Zr-site Ti in amorphous ZrB2, averaged over sites
functional: r²SCAN
remark: a learned potential made the glass
Bader charge of Ti: 1.37 e
Bader volume of Ti: 10.5 Å³
magnetic moment of Ti: 0 μB
distance from Ti to its nearest atom: 2.30 Å

m-phase ZrO2(010) film between TiN(001) contacts with 5.5 added oxygen atoms per square nanometer, Ti atom (bonded to 1 O at 1.96 Å, 5 N at 2.02 to 2.35 Å and 1 F at 2.08 Å; bonded to the added F; in the electrode's outer plane) at F on O's site (2.0 Å into the monoclinic ZrO2(010) from the electrode's outer plane) in a stack
functional: r²SCAN
remark: one small model of the interface
Bader charge of Ti (ground state): 2.11 e

m-phase HfO2(010) film between TiN(001) contacts with 7.5 added oxygen atoms per square nanometer, Ti atom (bonded to 5 N at 2.02 to 2.17 Å and 1 O at 2.15 Å; bonded to the added O; 4.4 Å into the electrode from the electrode's other outer plane) at O on N's site (4.4 Å into the electrode from the electrode's outer plane) in a stack
functional: r²SCAN
remark: one small model of the interface
Bader charge of Ti (ground state): 1.92 e

ordered Hf0.5Zr0.5O2 in No. 7, (Ti_Hf–La_Hf) defect complex, polar orthorhombic phase, Hf and Zr in alternate (001) planes, charge -1, atom: Ti with 7 O at 1.81 to 2.58 Å, part of the defect
functional: r²SCAN
Bader charge of Ti (ground state): 2.30 e

rutile TiO2 in P42/mnm, vacancy of O next to interstitial H, charge +1
functional: r²SCAN
remark: the H fills the vacancy
Bader charge of Ti (mean over 3 atoms 2.1 Å from the defect's centre): 2.29 e
Bader charge of O (one atom 2.5 Å from the defect's centre): -1.18 e
Bader charge of O (mean over 8 atoms 2.7 Å from the defect's centre): -1.17 e
Bader charge of O (mean over 2 atoms 2.9 Å from the defect's centre): -1.17 e
Bader charge of O (mean over 2 atoms 3.3 Å from the defect's centre): -1.17 e
Bader charge of O (mean over 2 atoms 3.9 Å from the defect's centre): -1.14 e

clean, distorted cubic TaN(100) surface, Ti atom (bonded to 4 O, and to N of the surface) of intact adsorbed Ti(OiPr)4, at a coverage of 0.65/nm²
functional: r2SCAN on r2SCAN+rVV10 geometries
remark: the thin slab distorts; the surface is metastable, as it has a lower form
Bader charge of Ti (ground state): 1.78 e
Bader charge of Ti (with the core hole, counting its charge): 1.44 e
adsorbate's gain of Bader electrons with the core hole (which overstates the charge transfer): 1.24

pristine Si0.5Ge0.5(100) with buckled dimers in a p(2×2) arrangement, Ti atom (in Cl3Ti; bonded to 3 Cl, and to 2 Ge and 2 Si of the surface) of reacted TiCl4 (split into Cl3Ti (on Ge and Si) and Cl (on Si)), at a coverage of 0.82/nm²
functional: r2SCAN on r2SCAN+rVV10 geometries
remark: one random arrangement of the alloy; other products may be lower; less sure, as electrons probably drifted into a level that the hole pulls down
Bader charge of Ti (with the core hole, counting its charge): 1.30 e
adsorbate's gain of Bader electrons with the core hole (which overstates the charge transfer): 1.04

bare Ge(100), with buckled dimers (p(2×2)), Ti atom (in C6H18N3Ti; bonded to 3 N, and to Ge of the surface) of the adsorbed product of the step Ti(NMe2)4 → Ti(NMe2)3* + NMe2*, coverage 0.78 per nm²
functional: r2SCAN on r2SCAN+rVV10 geometries
remark: the product may have lower forms; less sure, as electrons probably drifted into a level that the hole pulls down
Bader charge of Ti (with the core hole, counting its charge): 1.46 e
adsorbate's gain of Bader electrons with the core hole (which overstates the charge transfer): 0.70

amorphous HfO2 between Ti3AlC(001) electrodes, Ti atom (bonded to 1 H at 1.97 Å, 1 C at 2.16 Å, 1 O at 2.29 Å and 3 Al at 2.64 to 3.20 Å; bonded to the added H; in the electrode's outer plane) at interstitial H (0.9 Å outside the electrode's outer plane) in a stack
functional: r²SCAN
remark: one small model of the interface; the stack's own moments are left out
Bader charge of Ti (ground state): 1.12 e

pristine TiN(100), surface Ti atom (bonded to H and 5 N; 0.1 Å below the adsorbate-free surface's top heavy atom; one of 3 alike) beside the adsorbed product of the step SiH3* → SiH2* + H* (earlier: SiH3(NiPr2) dissociates at its bond to NiPr2), at a coverage of 0.86/nm²
functional: r2SCAN on r2SCAN+rVV10 geometries
remark: the product may have lower forms
Bader charge of Ti (ground state): 1.82 e
Bader charge of Ti (with the core hole, counting its charge): 1.44 e

TiSi2(001) (Strukturbericht C54, clean surface), surface Ti atom (bonded to 8 Si, and to P of the adsorbate; 0.1 Å below the adsorbate-free surface's top heavy atom) beside intact adsorbed PCl3, at a coverage of 0.64/nm²
functional: r2SCAN on r2SCAN+rVV10 geometries
remark: the thin slab distorts; the surface is metastable, as it has a lower form; at best metastable, as a reacted form is lower
Bader charge of Ti (ground state): 1.19 e
Bader charge of Ti (with the core hole, counting its charge): 0.77 e

W-site Ti in amorphous Ni55W45, averaged over sites
functional: r²SCAN
remark: a learned potential made the glass
Bader charge of Ti: 1.34 e
Bader volume of Ti: 9.8 Å³
magnetic moment of Ti: 0 μB
distance from Ti to its nearest atom: 2.47 Å

hydroxylated (-111) surface of monoclinic ZrO2 with 4.5 bridging OH groups per nm², Ti atom (bonded to 4 Cl, and to 2 O of the surface) of intact adsorbed TiCl4, at a coverage of 0.75/nm²
functional: r2SCAN on r2SCAN+rVV10 geometries
remark: a bond of the surface opens
Bader charge of Ti (ground state): 2.16 e

HfC in Fm-3m, interstitial Ti
functional: r²SCAN
Bader charge of Ti: 1.24 e
magnetic moment of Ti: 0 μB
relaxation volume: 22.0 Å³
shortest Ti-C distance: 1.99 Å
shortest Ti-Hf distance: 2.40 Å

Ru(0001), with a quarter layer of O in hcp hollows (2×2), Ti atom (bonded to 4 Br, and to O and 2 Ru of the surface) of intact adsorbed TiBr4, coverage 0.99 per nm²
functional: r2SCAN on r2SCAN+rVV10 geometries
remark: partly dissociated, with a bond stretched by over 18%; at best metastable, as a reacted form is lower; a bond of the surface opens
Bader charge of Ti (ground state): 1.82 e
Bader charge of Ti (with the core hole, counting its charge): 1.45 e
adsorbate's gain of Bader electrons with the core hole (which overstates the charge transfer): 1.20

bare GaAs(110), Ti atom (bonded to 4 N, and to As of the surface) of intact adsorbed Ti(NMe2)4, coverage 0.74 per nm²
functional: r2SCAN on r2SCAN+rVV10 geometries
remark: less sure, as electrons probably drifted into a level that the hole pulls down
Bader charge of Ti (with the core hole, counting its charge): 1.66 e
adsorbate's gain of Bader electrons with the core hole (which overstates the charge transfer): 0.55

Ru2Al3 in I4/mmm, Ti migration by the vacancy mechanism, on Ru's site, paired with a vacancy of Ru
functional: r²SCAN
remark: a structure wasn't relaxed in its final electronic state
Bader charge of Ti (at the transition state): 1.14 e
magnetic moment of Ti (at the transition state): 0 μB
relaxation volume (at the transition state): 10.2 Å³
shortest Ti-Al distance (at the transition state): 2.65 Å
shortest Ti-Ru distance (at the transition state): 2.83 Å

clean Ti(0001) surface, surface Ti atom (bonded to 9 Ti, and to 2 C and 2 O of the adsorbate; 0.3 Å above the adsorbate-free surface's top heavy atom) beside reacted Mo(CO)6 (split into C4MoO4 (on Ti), C (on Ti), O (on Ti) and CO (on Ti)), at a coverage of 0.84/nm²
functional: r2SCAN on r2SCAN+rVV10 geometries
remark: other products may be lower
Bader charge of Ti (ground state): 1.26 e
Bader charge of Ti (with the core hole, counting its charge): 0.78 e

RuSi (ruthenium monosilicide) in No. 221, Ti diffusion by exchange with a vacancy, on the Si sublattice, in a pair with one Si vacancy
functional: r²SCAN
Bader charge of Ti (at the transition state): 1.40 e
magnetic moment of Ti (at the transition state): 0 μB
relaxation volume (at the transition state): 3.2 Å³
shortest Ti-Ru distance (at the transition state): 2.32 Å

bare NiSi(010), in the setting Pnma, whose b is the shortest axis, Ti atom (in I2Ti; bonded to 2 I, and to 3 Si and 3 Ni of the surface) of reacted TiI4 (split into I2Ti (on Ni and Si), I (on Si) and I (on Ni)), coverage 0.89 per nm²
functional: r2SCAN on r2SCAN+rVV10 geometries
remark: the thin slab distorts; the surface is metastable, as it has a lower form; other products may be lower
Bader charge of Ti (ground state): 1.36 e
Bader charge of Ti (with the core hole, counting its charge): 0.96 e
adsorbate's gain of Bader electrons with the core hole (which overstates the charge transfer): 1.31

MoC (molybdenum monocarbide) in No. 187, Ti_Mo defect
functional: r²SCAN
Bader charge of Ti: 1.65 e
magnetic moment of Ti: 0 μB
relaxation volume: 0.2 Å³
shortest Ti-C distance: 2.22 Å
shortest Ti-Mo distance: 2.80 Å